compound & space group & case & theory & remark & result \\
\hline
Zr3NbC2N2 (11-20) & R-3m, #166 & film thickness 4.8 Å & DFT (PBEsol) & - & density of states within about 0.2 eV of the Fermi level 0.514 states/eV per atom \\
BaLa3 (110) & P4/mmm, #123 & film thickness 13.1 Å & HISS & - & density of states within about 0.2 eV of the Fermi level 1.478 states/eV per atom \\
ScHf2Si2 & P4/mbm & - & DFT (LDA) & - & density of states within about 0.2 eV of the Fermi level 0.986 states/eV per atom \\
Ca3RhGa3Ge2 (10-10) & P-62m, #189 & film thickness 5.9 Å & DFT (r2SCAN) & - & density of states within about 0.2 eV of the Fermi level 0.937 states/eV per atom \\
PtCu5Zn6 (001) & Immm, #71 & film thickness 5.7 Å & DFT (r2SCAN) & - & density of states within about 0.2 eV of the Fermi level 0.367 states/eV per atom \\
NpAsS (100) & P4/nmm, #129 & film thickness 3.8 Å & DFT (LDA) & - & density of states within about 0.2 eV of the Fermi level 2.791 states/eV per atom; spin polarisation near the Fermi level 96.55 %; largest spin moment on one atom 3.266 μB \\
Au6AgIn2 & - & (100)-oriented film, roughly 9 Å in thickness, outermost In sites occupied by Sn & hybrid DFT (HSE06) & - & density of states within about 0.2 eV of the Fermi level 0.292 states/eV per atom \\
Pt2CuIn4 & R-3m & - & r2SCAN+SOC & - & density of states within about 0.2 eV of the Fermi level 0.421 states/eV per atom \\
WP2 (100) & Cmc21, #36 & film thickness 7.9 Å & DFT (PBEsol) & - & density of states within about 0.2 eV of the Fermi level 0.752 states/eV per atom \\
ZrPtGa2 (001) & Pnma, #62 & film thickness 4.9 Å & vdW-DF3-opt2 & - & density of states within about 0.2 eV of the Fermi level 0.598 states/eV per atom \\
MoNi2 & - & (001)-oriented film, roughly 11 Å in thickness, outermost Ni sites occupied by Si & DFT (PBEsol) & - & density of states within about 0.2 eV of the Fermi level 0.677 states/eV per atom \\
CaScSe2 & R-3m, #166 & - & DFT (LDA) & - & density of states within about 0.2 eV of the Fermi level 0.495 states/eV per atom; mean Fermi velocity 4.605 10⁵ m/s \\
ZrNiSi & I4/mmm & (001) surface, 12.9 Å film & BEEF-vdW & - & density of states within about 0.2 eV of the Fermi level 0.619 states/eV per atom \\
CaLaNiCu (010) & Amm2, #38 & film thickness 3.9 Å & HSEsol & doubtful & density of states within about 0.2 eV of the Fermi level 0.711 states/eV per atom \\
CoAl5 & P-3m1, #164 & - & HISS & - & density of states within about 0.2 eV of the Fermi level 0.330 states/eV per atom \\
Pd4Ni & - & (001) film, about 9 Å thick ({100} on the underlying cubic axes) & PBEsol+SOC & - & density of states within about 0.2 eV of the Fermi level 1.622 states/eV per atom; largest spin moment on one atom 0.887 μB; largest orbital moment on one atom, in size 0.095 μB \\